{"compound": "InGaZnO₄ (amorphous)", "system": "O atom (bonded to 1 In, 1 Ga and 2 Zn; 3.83 Å from the defect) at interstitial H (charge -1; as H on metal; nearest metals Ga at 1.8 Å, In at 2.0 Å, Zn at 2.3 Å, Ga at 2.9 Å and In at 3.2 Å)", "method": "r2SCAN meta-GGA", "remark": "such values missed their lab check; a learned potential made the glass; usually not the lowest form at this charge; includes a lasting rearrangement of the glass", "quadrupole coupling C_Q of ¹⁷O [MHz]": 1.16, "field-gradient asymmetry η": 0.82}
{"compound": "methylated amorphous SiO2 (a model of SiOCH), with 2.8 Si-CH3 and 1.4 OH per nm²", "system": "reaction O-H* + AlMe2(OiPr) → O-AlMe2* + iPrOH (AlMe2(OiPr) = isopropoxodimethylaluminium), 1.45 nm² cell, gas at 10 Pa", "method": "transition-state theory on r2SCAN+rVV10", "remark": "this method missed its lab check on sticking probabilities; an upper limit; no saddle was found; one patch of a glass that a learned potential made; the slab may have a lower form", "log10 of the reaction probability per collision (250 °C)": 0.0}
{"compound": "a-Al₂O₃/a-SiO₂ stack", "system": "O atom (bonded to 1 Si at 1.61 Å and 1 Al at 1.74 Å with an angle of 132°; 5.3 Å from the defect's centre; 0.5 Å into the amorphous Al2O3 from the interface) at an O vacancy (charge 0; 0.6 Å into the amorphous Al2O3 from the interface) in a stack", "method": "HSE06 hybrid DFT", "remark": "one small model of the interface", "intrinsic-atomic-orbital (IAO) charge of O (ground state) [e]": -0.92}
{"compound": "BaRh2Ge2", "space_group": "I4/mmm", "system": "r2SCAN structure", "method": "LAK + Boltzmann transport with a constant relaxation time", "remark": "the same calculation in r2SCAN missed its lab check on Hall coefficients for a constant mean free path; the mean Hall coefficient's sign depends on the scattering that is assumed", "ordinary weak-field Hall coefficient at 295 K (negative if electron-like) (field along a) [×10⁻¹⁰ m³/C]": 11.2, "ordinary weak-field Hall coefficient at 295 K (negative if electron-like) (field along c) [×10⁻¹⁰ m³/C]": -11.5, "ordinary weak-field Hall coefficient at 295 K (negative if electron-like) (averaged over directions) [×10⁻¹⁰ m³/C]": 3.60}
{"compound": "tetragonal (P42/nmc) phase of ZrO₂ doped with Ba on 6.25% of cation sites, with 3.12% of the O sites vacant for charge compensation", "system": "clamped to the polar phase's (001) plane at -2% biaxial strain, in its own lowest orientation, one quasi-random Zr30Ba2O62 cell", "method": "r2SCAN+rVV10", "remark": "not checked against measurements; the tetragonal cell is distorted, and is tetragonal only on average", "theoretical band gap (counting any defect levels) [eV]": 4.20}
{"compound": "surface site with coordination number 5 on α-AlF₃(011̄2)", "system": "ligand transfer F* + SiCl2(CH3)2 → Cl* + SiFCl(CH3)2, which hands Cl to a top Al atom (originally bonded to 5 F), 1.92 nm² cell", "method": "rev-vdW-DF2//r2SCAN+rVV10", "remark": "not checked against measurements; the ligand ends on another atom", "reaction energy (from the separated reactants to the separated products) [eV]": -0.08, "desorption energy of the gaseous product [eV]": 0.79}
{"compound": "amorphous In-Ga-Zn oxide (In:Ga:Zn = 2:1:1)", "system": "Ga atom (bonded to 4 O; 2.79 Å from the defect) at interstitial H (charge -1; as a hydroxyl; nearest metals Zn at 2.5 Å, Zn at 2.6 Å, In at 2.6 Å, In at 2.8 Å and Ga at 2.8 Å)", "method": "r2SCAN meta-GGA", "remark": "such values missed their lab check; a learned potential made the glass; metals trap two of the electrons, and in HSE06 such forms are almost never as stable as charge +1; includes a lasting rearrangement of the glass", "quadrupole coupling C_Q of ⁷¹Ga [MHz]": 25.8, "field-gradient asymmetry η": 0.40}
{"compound": "AP-stacked bilayer SnSe₂ along the sliding path from AbC AcB to AbC BaC", "system": "at +4% biaxial strain, sites lettered from the bottom, anions in capitals", "method": "r2SCAN+rVV10", "remark": "not checked against measurements", "lattice constant (fixed at the lone layer's with this strain) [Å]": 3.968, "change in the electrostatic potential step (vacuum above minus below) [mV]": -61.4, "switchable 2D polarization (half the magnitude of the change in the vertical dipole per area) [pC/m]": 0.272, "interlayer binding energy [meV/Å²]": 16.34, "sliding barrier [meV per unit cell]": 27.46, "sliding barrier per area [meV/Å²]": 2.014}
{"compound": "reaction between adsorbed Al(CH₃CH(CH₂)CH₃)2 and adsorbed TiF₄ yielding Al(CH₃CH(CH₂)CH₃)2F and TiF₃ adsorbates on aluminum-terminated Al₃Ti(110)", "method": "optB88-vdW//rev-vdW-DF2", "remark": "the same calculation in rev-vdW-DF2 missed its lab check; the barrier may be too low, as DFT didn't follow the whole path", "activation barrier from the separately adsorbed reactants [eV]": 1.12}
{"compound": "a-Al₂O₃/a-InGaZnO₄ stack", "system": "O atom (bonded to 3 Al at 1.76 to 1.89 Å; 2.7 Å from the defect's centre; 2.4 Å into the amorphous Al2O3 from the interface) at an O vacancy (charge +2; 2.0 Å into the amorphous Al2O3 from the interface) in a stack", "method": "PBEsol ΔSCF on HSE06 geometries", "remark": "atoms' shifts narrowly missed their lab check; one small model of the interface; includes a wider rearrangement of the stack; the band offset between the layers probably has the wrong sign", "core-level O 1s binding-energy shift (relative to the mean line inside the amorphous InGaZnO4 without the defect) [eV]": 0.45, "initial-state part of the O 1s shift (relative to the mean line inside the amorphous InGaZnO4 without the defect) [eV]": -0.84, "final-state (screening) part of the O 1s shift (relative to the mean line inside the amorphous InGaZnO4 without the defect) [eV]": 1.29}
{"compound": "amorphous SiC:H dielectric whose H atomic fraction is 42% (represented by Si₄₀C₄₄H₆₀)", "system": "reaction Si-CH3 + H2O → Si-OH + CH4 of one molecule with one Si-CH3 bond, at one 1.85 Å bond picked for a low transition state, with the attacked Si bonded to 4 C, and the leaving C to 3 H and 1 Si at angles of 105°, 111° and 116° to the bond", "method": "r2SCAN on r2SCAN+rVV10 geometries", "remark": "the same calculation in r2SCAN+rVV10 missed its lab check on reaction energies; the glass is a bond-switching model", "reaction energy (from the free gas and the empty glass, with the by-product removed to the gas, negative if favourable) [eV]": -1.47}
{"compound": "adlayer of PF₃ on Si-terminated IrSi(011) (axes b < a < c)", "system": "1.57 nm² cell", "method": "RPBE//rev-vdW-DF2", "remark": "not checked against measurements; the surface itself rearranges; at best metastable in rev-vdW-DF2; a forced packing, past saturation; lies above a mixture of thinner and denser layers in rev-vdW-DF2", "mean adsorption energy per adsorbate (negative if bound) (5.7 per nm²) [eV]": 0.03}